DFT results

At the r²SCAN+rVV10 level, Au2BaBiSn (space group No. 119) shows a reflectivity (450 nm) of 42 %, a reflectivity (550 nm) of 50 %, a reflectivity (633 nm) of 64 % and a reflectivity (650 nm) of 65 %. According to DFT-r2SCAN, CaGa3Sc2 (space group No. 123) has an intraband plasma frequency of 3.72 eV, a r.m.s. Fermi speed of 4.32 ×10⁵ m/s, a ρλ of 18.2 ×10⁻¹⁶ Ω m², a lowest plasma frequency ωp of 2.34 eV, a largest intraband plasma frequency of 4.25 eV and a ρλ product along the best axis of 14.3 ×10⁻¹⁶ Ω m². At the DFT-r2SCAN level, Ca4N2Se (space group No. 63) shows a convex hull distance ΔE_hull of 42 meV/atom, a cohesive energy per atom of 4.24 eV/atom and a density of 3.22 g/cc. According to r²SCAN+rVV10, AlCdSSb (space group No. 160) has an energy separation ΔE to the next valence band of 0.00 eV. At the DFT-r2SCAN level, CuMnPtZn (space group No. 216) shows a per-atom electron population of the occupied Mn(3d) states of 5.5, an occupied Mn 3d band centre relative to EF of -3.25 eV, a per-atom electron population of the occupied Pt(5d) states of 9.2, an occupied Pt 5d band centre relative to EF of -3.74 eV, a per-atom electron population of the occupied Cu(3d) states of 9.8 and an occupied Cu 3d band centre relative to EF of -3.09 eV. According to DFT-r2SCAN, Cu2RuSc4 (space group No. 166) has an average Sc Bader charge of 1.41 e, an average Ru Bader charge of -1.96 e and an average Cu Bader charge of -1.85 e. According to DFT-r2SCAN, F12Mg3NaRb4 (space group No. 229) has an imaginary dielectric function ε2 (interband only) at 3 eV of 0.00 and an imaginary dielectric function ε2 (interband only) at 5 eV of 0.00. According to DFT-r2SCAN, N4NbZr3 (space group No. 166) has an average Zr Bader charge of 1.99 e, an average Nb Bader charge of 1.78 e and an average N Bader charge of -1.94 e. According to DFT-r2SCAN, CaGe3Zn4 (space group No. 123) has a bulk modulus B0 of 70 GPa. According to r²SCAN+rVV10, Bi4Pt (space group No. 15) has a hyperbolic bandwidth of 0.00 eV and a mean interband ε″ (800–2500 nm) of 42. According to r²SCAN+rVV10, Ba3CeInS6 (space group R-3c) has an electron DOS mass mde of 14 mₑ, a Nc at room temperature of 1.3e+21 cm^-3, a gap to the next-higher conduction band in the same spin channel of 0.00 eV, a hole density-of-states effective mass of 17 mₑ, an effective density of states for holes at room temperature of 1.8e+21 cm^-3 and an energy offset ΔE to the next same-spin valence band of 1.77 eV. According to DFT-r2SCAN, Ba2Ca5Sr5 (space group No. 12) has a C44 of 10.2 GPa, a C55 of 9.1 GPa, a C66 of 11.9 GPa, a C15 of -0.2 GPa, a C25 of -0.2 GPa and a C35 of 0.2 GPa. At the DFT-r2SCAN level, Mn4NbV3 (space group No. 47) shows a small-sphere absorption in water over the 400–700 nm range of 10 μm²/μm³ and a small-sphere absorption in water over the 700–1350 nm range of 6.5 μm²/μm³. At the DFT-r2SCAN level, AlMn2Ta (space group No. 225) shows a magnetic moment on the manganese atom of 2.95 Bohr magnetons, a magnetic moment on the tantalum atom of -0.81 Bohr magnetons and a magnetic moment on the aluminum atom of -0.08 Bohr magnetons. At the r²SCAN+rVV10 level, Nb2RhSe6 (space group No. 12) shows a (ρλ)_max (worst transport axis) of 381 ×10⁻¹⁶ Ω m². According to DFT-r2SCAN, Sr2Cu4Zn3Ga (space group P-4m2) has an electronic DOS at the Fermi energy of 0.43 per eV per atom. According to DFT-r2SCAN, La3CoGe2 (space group Pnma) has a partial DOS of La 5d states at EF per eV and La atom of 0.43, a partial DOS of La 4f states at EF per eV and La atom of 0.052, a partial DOS of Co 3d states at EF per eV and Co atom of 0.51, a partial DOS of Ge 4s states at EF per eV and Ge atom of 0.007 and a partial DOS of Ge 4p states at EF per eV and Ge atom of 0.18. At the r²SCAN+rVV10 shifted to the HSE06 gap level, Sn3TeSeS (space group P21/m) shows a static refractive index n(0) of 3.90, an ε∞ of 15.2, a n(589 nm) of 5.16, a Δn (long-wavelength limit) of 0.535, a birefringence value (Δn) at λ = 589 nm of 1.219 and an optical absorption edge at 1 μm⁻¹ (direct transitions only) of 1.19 eV. According to r²SCAN+rVV10, LiPaS5Sn2 (space group No. 36) has a per-atom electron population of the occupied S(3p) states of 4.5 and a S 3p-band center vs. VBM (occupied states) of -2.95 eV. According to r²SCAN shifted to the HSE06 gap, AgO12Pu3Rb4 (space group No. 229) has a static refractive index n(0) of 2.21, an ε∞ of 4.89, a n(589 nm) of 2.42, an optical absorption edge at 1 μm⁻¹ (direct transitions only) of 2.36 eV, a calculated absorption onset relative to the band gap of 0.23 eV and an optical absorption edge at 10 μm⁻¹ (direct transitions only) of 2.42 eV. At the DFT-HSE06 level, F3InV (space group No. 12) shows a calculated direct band gap of 2.01 eV. According to DFT-HSE06, Cs2TlRuCl6 (space group Fm-3m) has a calculated band-gap energy of 2.1 eV. At the DFT-r2SCAN level, As2CrZr (space group No. 164) shows an imaginary dielectric function ε2 (interband only) at 0.5 eV of 46, an imaginary dielectric function ε2 (interband only) at 0.75 eV of 29, an imaginary dielectric function ε2 (interband only) at 1 eV of 27, an imaginary dielectric function ε2 (interband only) at 1.25 eV of 30, an imaginary dielectric function ε2 (interband only) at 1.5 eV of 19 and an imaginary dielectric function ε2 (interband only) at 2 eV of 11. According to DFT-r2SCAN, CaMg2Sn2 (space group No. 129) has a mean Bader basin volume V_Bader of Ca of 17.5 Å^3, a mean Bader basin volume V_Bader of Mg of 7.9 Å^3 and a mean Bader basin volume V_Bader of Sn of 50.4 Å^3. According to r²SCAN + spin-orbit coupling, Ag2CdGeSe2Te2 (space group No. 5) has a valence-band ΔSO of 0.40 eV, a spin splitting ΔEVB of 110 meV, an α (VB spin splitting) of 2.6 eV Å, a conduction-band spin splitting of 41 meV and a conduction-band spin-splitting coefficient α of 1.7 eV Å. According to DFT-r2SCAN, As2Bi2HfTi3 (space group No. 156) (remark: metallic, and in good metals electrons carry most of the heat) has a B/G ratio of 1.74, a longitudinal sound velocity of 4.57 km s⁻¹, a sound velocity vT (shear mode) of 2.61 km s⁻¹, an average elastic wave velocity vm of 2.90 km s⁻¹, a Debye temperature (ΘD) of 315 K and a minimum lattice thermal conductivity κ_min of 0.73 W m-1 K-1. According to DFT-r2SCAN, Nb4Ru5Zn (space group No. 123) has an imaginary dielectric function ε2 (interband only) at 0.5 eV of 78, an imaginary dielectric function ε2 (interband only) at 0.75 eV of 55, an imaginary dielectric function ε2 (interband only) at 1 eV of 32, an imaginary dielectric function ε2 (interband only) at 1.25 eV of 26, an imaginary dielectric function ε2 (interband only) at 1.5 eV of 26 and an imaginary dielectric function ε2 (interband only) at 2 eV of 31. According to DFT-r2SCAN, BaO6V2 (space group No. 14) has an average Ba Bader charge of 1.69 e, an average V Bader charge of 2.30 e and an average O Bader charge of -1.05 e. At the DFT-r2SCAN level, InRu2Sc (space group No. 123) shows a small-sphere absorption in water over the 400–700 nm range of 13 μm²/μm³ and a small-sphere absorption in water over the 700–1350 nm range of 8.6 μm²/μm³. At the r²SCAN+rVV10 level, BaMo6Te8 (space group No. 148) shows a principal EFG component Vzz at the Ba site of -6.35 ×10²¹ V/m², a barium electric field gradient (EFG) asymmetry parameter of 0.00, an absolute value of the nuclear quadrupole coupling constant of barium of 36.2 MHz, a Ba NQR frequency ν_NQR (highest line) of 18.1 MHz, a principal EFG component Vzz at the Mo site of -3.43 ×10²¹ V/m² and a molybdenum electric field gradient (EFG) asymmetry parameter of 0.65. At the r²SCAN+rVV10 level, Ac5NaS8 (space group No. 82) shows a principal EFG component Vzz at the Na site of 0.55 ×10²¹ V/m², a sodium electric field gradient (EFG) asymmetry parameter of 0.00, an absolute value of the nuclear quadrupole coupling constant of sodium of 1.37 MHz and a Na NQR frequency ν_NQR (highest line) of 0.686 MHz. According to r²SCAN+rVV10, Ba2GeSe5Te (space group No. 36) has a shortest Ge–Se distance of 2.41 Å, a shortest Te–Se distance of 2.58 Å and a shortest Ba–Se distance of 3.28 Å.